Computed values

## hexagonal molybdenum(IV) telluride (MoTe2) [P6_3/mmc], temperature: 300
Boltzmann equation in PET-MAD, on a structure that the potential relaxed and DFT didn't results
directionally averaged lattice contribution to the thermal conductivity at room temperature (MLFF + BTE): 24.13 W m⁻¹ K⁻¹
average lattice thermal conductivity without isotope scattering at room temperature from the Boltzmann transport equation with a machine-learned interatomic potential: 25.77 W m⁻¹ K⁻¹
mean ratio of phonon linewidth to phonon frequency at room temperature from the Boltzmann equation with MLIP force constants: 0.52 %
off-diagonal share of the lattice thermal conductivity at room temperature in an MLIP-based BTE calculation: 0.08 %
Γ_4ph/Γ_total of heat-carrying modes (300 K, BTE, ML potential): 4.4 %
phonon MFP at 50% of cumulative κ_L at room temperature from the Boltzmann transport equation with an MLIP: 140.4 nm

## monoclinic CoGaO3 [C2/m], temperature: 300
Boltzmann equation in PET-MAD, on a structure that the potential relaxed and DFT didn't results
directionally averaged lattice contribution to the thermal conductivity at room temperature (MLFF + BTE): 41.84 W m⁻¹ K⁻¹
largest principal value of the lattice thermal conductivity tensor at room temperature (machine learning interatomic potential, phonon BTE): 65.76 W m⁻¹ K⁻¹
smallest principal value of the MLIP-based BTE lattice thermal conductivity tensor at room temperature: 25.02 W m⁻¹ K⁻¹
κ_ph anisotropy ratio (max/min, 300 K, MLFF + BTE): 2.63
average lattice thermal conductivity without isotope scattering at room temperature from the Boltzmann transport equation with a machine-learned interatomic potential: 42.61 W m⁻¹ K⁻¹
mean ratio of phonon linewidth to phonon frequency at room temperature from the Boltzmann equation with MLIP force constants: 0.55 %

## tetragonal magnesium ditantalate (MgTa2O6) [P4_2/mnm], temperature: 300
Boltzmann equation in PET-MAD, on a structure that the potential relaxed and DFT didn't results
directionally averaged lattice contribution to the thermal conductivity at room temperature (MLFF + BTE): 3.79 W m⁻¹ K⁻¹
largest principal value of the lattice thermal conductivity tensor at room temperature (machine learning interatomic potential, phonon BTE): 3.93 W m⁻¹ K⁻¹
smallest principal value of the MLIP-based BTE lattice thermal conductivity tensor at room temperature: 3.72 W m⁻¹ K⁻¹
κ_ph anisotropy ratio (max/min, 300 K, MLFF + BTE): 1.06
average lattice thermal conductivity without isotope scattering at room temperature from the Boltzmann transport equation with a machine-learned interatomic potential: 3.80 W m⁻¹ K⁻¹
mean ratio of phonon linewidth to phonon frequency at room temperature from the Boltzmann equation with MLIP force constants: 5.25 %

## orthorhombic calcium orthosilicate (Ca2SiO4) [Pna2_1], temperature: 300
Boltzmann equation in PET-MAD, on a structure that the potential relaxed and DFT didn't results
directionally averaged lattice contribution to the thermal conductivity at room temperature (MLFF + BTE): 1.87 W m⁻¹ K⁻¹
average lattice thermal conductivity without isotope scattering at room temperature from the Boltzmann transport equation with a machine-learned interatomic potential: 1.88 W m⁻¹ K⁻¹
mean ratio of phonon linewidth to phonon frequency at room temperature from the Boltzmann equation with MLIP force constants: 3.00 %
off-diagonal share of the lattice thermal conductivity at room temperature in an MLIP-based BTE calculation: 45.00 %
Γ_4ph/Γ_total of heat-carrying modes (300 K, BTE, ML potential): 7.0 %
phonon MFP at 50% of cumulative κ_L at room temperature from the Boltzmann transport equation with an MLIP: 9.6 nm

## tetragonal CZSiS (Cu2ZnSiS4) [I-42m], temperature: 300
Boltzmann equation in PET-MAD, on a structure that the potential relaxed and DFT didn't results
directionally averaged lattice contribution to the thermal conductivity at room temperature (MLFF + BTE): 4.95 W m⁻¹ K⁻¹
largest principal value of the lattice thermal conductivity tensor at room temperature (machine learning interatomic potential, phonon BTE): 5.05 W m⁻¹ K⁻¹
smallest principal value of the MLIP-based BTE lattice thermal conductivity tensor at room temperature: 4.76 W m⁻¹ K⁻¹
κ_ph anisotropy ratio (max/min, 300 K, MLFF + BTE): 1.06
average lattice thermal conductivity without isotope scattering at room temperature from the Boltzmann transport equation with a machine-learned interatomic potential: 5.00 W m⁻¹ K⁻¹
mean ratio of phonon linewidth to phonon frequency at room temperature from the Boltzmann equation with MLIP force constants: 3.16 %

## monoclinic HfSe2S [P2_1/m], temperature: 300
Boltzmann equation in PET-MAD, on a structure that the potential relaxed and DFT didn't results
directionally averaged lattice contribution to the thermal conductivity at room temperature (MLFF + BTE): 2.56 W m⁻¹ K⁻¹
largest principal value of the lattice thermal conductivity tensor at room temperature (machine learning interatomic potential, phonon BTE): 4.44 W m⁻¹ K⁻¹
smallest principal value of the MLIP-based BTE lattice thermal conductivity tensor at room temperature: 0.29 W m⁻¹ K⁻¹
κ_ph anisotropy ratio (max/min, 300 K, MLFF + BTE): 15.29
average lattice thermal conductivity without isotope scattering at room temperature from the Boltzmann transport equation with a machine-learned interatomic potential: 2.58 W m⁻¹ K⁻¹
mean ratio of phonon linewidth to phonon frequency at room temperature from the Boltzmann equation with MLIP force constants: 4.95 %

## monoclinic ZnPd3O7 [C2/m], temperature: 300
Boltzmann equation in PET-MAD, on a structure that the potential relaxed and DFT didn't results
directionally averaged lattice contribution to the thermal conductivity at room temperature (MLFF + BTE): 17.20 W m⁻¹ K⁻¹
largest principal value of the lattice thermal conductivity tensor at room temperature (machine learning interatomic potential, phonon BTE): 26.79 W m⁻¹ K⁻¹
smallest principal value of the MLIP-based BTE lattice thermal conductivity tensor at room temperature: 4.78 W m⁻¹ K⁻¹
κ_ph anisotropy ratio (max/min, 300 K, MLFF + BTE): 5.60
average lattice thermal conductivity without isotope scattering at room temperature from the Boltzmann transport equation with a machine-learned interatomic potential: 17.83 W m⁻¹ K⁻¹
mean ratio of phonon linewidth to phonon frequency at room temperature from the Boltzmann equation with MLIP force constants: 1.00 %

## cubic Li2Mg6O7 [Fm-3m], temperature: 300
Boltzmann equation in PET-MAD, on a structure that the potential relaxed and DFT didn't results
directionally averaged lattice contribution to the thermal conductivity at room temperature (MLFF + BTE): 8.86 W m⁻¹ K⁻¹
largest principal value of the lattice thermal conductivity tensor at room temperature (machine learning interatomic potential, phonon BTE): 8.86 W m⁻¹ K⁻¹
smallest principal value of the MLIP-based BTE lattice thermal conductivity tensor at room temperature: 8.86 W m⁻¹ K⁻¹
κ_ph anisotropy ratio (max/min, 300 K, MLFF + BTE): 1.00
average lattice thermal conductivity without isotope scattering at room temperature from the Boltzmann transport equation with a machine-learned interatomic potential: 9.01 W m⁻¹ K⁻¹
mean ratio of phonon linewidth to phonon frequency at room temperature from the Boltzmann equation with MLIP force constants: 2.82 %